DFT results

When tetragonal NpSi3 [No. 123] is calculated with BEEF-vdW, the density of states within about 0.4 eV of the Fermi level is 1.138 states/eV per atom and the largest spin moment on one atom is 3.027 μB.
We ran r²SCAN on tetragonal Ni3AgIn4 [No. 123] (ordering with P4/mmm symmetry, 50% of pairs unlike) and found that its density of states within about 0.4 eV of the Fermi level is 0.391 states/eV per atom and its energy relative to the Im-3m order is -23.07 meV/atom.
When tetragonal Ta3As2 [No. 83] (with the lattice vectors of V3As2) is calculated with optB88-vdW+SOC, the density of states within about 0.4 eV of the Fermi level is 0.439 states/eV per atom.
When orthorhombic W2Au10Zn3Pd [No. 38] ((001) in-plane biaxial strain of -1.5%, no out-of-plane cell relaxation) is calculated with r²SCAN, the density of states within about 0.4 eV of the Fermi level is 0.435 states/eV per atom and the mean in-plane stress, positive in tension is -5.663 GPa.
We ran r²SCAN on monoclinic In2Al2SeS3 [No. 8] (ordering with Cm symmetry, 40% of pairs unlike) and found that its density of states within about 0.4 eV of the Fermi level is 0.066 states/eV per atom.
When rhombohedral NpB2Ge [No. 166] is calculated with MVS, the density of states within about 0.4 eV of the Fermi level is 0.557 states/eV per atom, the spin polarisation near the Fermi level is 49.77 % and the largest spin moment on one atom is 3.623 μB.
We ran rev-vdW-DF2 on Mo3NbSe8 [P-6m2] and found that its density of states within about 0.4 eV of the Fermi level is 0.248 states/eV per atom.
When Si5Se5S [Cm] (on the lattice of Ge5Se5S) is calculated with GGA-PBEsol, the density of states within about 0.4 eV of the Fermi level is 0.352 states/eV per atom.
We ran HISS on FePdSe4 [R-3] and found that its density of states within about 0.4 eV of the Fermi level is 0.332 states/eV per atom.
When trigonal Sb3Ga3N5As [No. 156] (at a pressure of 3 GPa) is calculated with r²SCAN+D3(BJ), the density of states within about 0.4 eV of the Fermi level is 0.213 states/eV per atom.
We ran r²SCAN on orthorhombic Ta6WMo5 [No. 71] and found that its density of states within about 0.4 eV of the Fermi level is 0.747 states/eV per atom, its shear modulus (Hill average) is 74.59 GPa, its Young's modulus (Hill average) is 203.0 GPa, its Poisson's ratio (Hill average) is 0.361, its longitudinal speed of sound in a polycrystal is 4.858 km/s and its transverse speed of sound in a polycrystal is 2.266 km/s.
We ran rev-vdW-DF2 on Hf3Ti2Se9Te [P3m1] (at 4.5 GPa) and found that its density of states within about 0.4 eV of the Fermi level is 0.281 states/eV per atom.